First-principles data

r²SCAN gives zinc-doped GaAs with a dopant concentration of 10^19.3 cm⁻³, annealed at 550 °C after growth at 720 °C, an anion share of 0.45 and a hydrogen partial pressure of 10^−1 bar (remark: an upper limit) a log10 of the compensating charge concentration in cm⁻³ of 12.
r²SCAN+rVV10 predicts that CoYC [P4_2/mmc] has a ρ_calc of 5.84 g/cm³, an E_compound − E_competing phases of -37 meV per atom, an energy of cohesion of 6.06 eV per atom and a N(E_F) of 0.24 per eV per atom.
r²SCAN+rVV10 gives TaKN2 [P4/nmm] a ρ_calc of 6.15 g/cm³, an E_compound − E_competing phases of 91 meV per atom and an energy of cohesion of 5.76 eV per atom.
r²SCAN predicts that WSe2–WS2 alloy (30% WS2) doped with Nb to 10^20.7 cm⁻³ and grown at 650 °C at anion share 0.7 (remark: an upper limit) has a log10 of the compensating charge concentration in cm⁻³ of 12.
PBE-D4 gives ZIF(Zn) with F at ligand site 2 and N at sites 4 and 5 an index of refraction of 1.237, a static dielectric constant (k value) of 1.96 and a mass density (ρ) of 0.937 g/cm³.
DFT-r2SCAN predicts that GaPt2Zr2As [I-42d] has a total magnetic moment per atom of 0.00 μB/atom.
DFT-r2SCAN gives PbZrMo2S6 [P63/mcm] a total magnetic moment per atom of 0.00 μB/atom.
DFT-r2SCAN gives AcGaGe [I-4m2] a ΔH_f of -0.77 eV per atom.
r²SCAN+rVV10 predicts that distorted perovskite HfSrS3 has a ρ_calc of 5.23 g/cm³, an E_compound − E_competing phases of 12 meV per atom and an energy of cohesion of 5.68 eV per atom.
BEEF-vdW gives calcite-type ScBO3 a calculated energy band gap of 4.16 eV.
r²SCAN+rVV10 predicts that BaSrPtSb [F-43m] has a ρ_calc of 7.43 g/cm³, an E_compound − E_competing phases of 355 meV per atom, an energy of cohesion of 4.07 eV per atom and a N(E_F) of 0.86 per eV per atom.
DFT-r2SCAN predicts that the (001) surface of LiAlGeO4 [Imma] (another cut) (remark: may be polar) has a surface energy γ of 2.23 J/m2.
DFT-r2SCAN gives AuBa3H5 [P-6m2] a ρ_calc of 5.60 g/cm³ and an energy of cohesion of 2.96 eV per atom.
DFT-r2SCAN predicts that maleevite (BaSi2B2O8) has a total magnetic moment per atom of 0.00 μB/atom.
DFT-r2SCAN predicts that Be2NiCo [Fm-3m] has a ΔH_f of -0.35 eV per atom.
the study of doping limits (r²SCAN, against HSE06's band edges) predicts that CuMg2O2Cl [R-3m] has a VBM-referenced Fermi energy at the hole-doping limit of -0.24 eV and an n-type pinning energy below the CBM of 1.76 eV.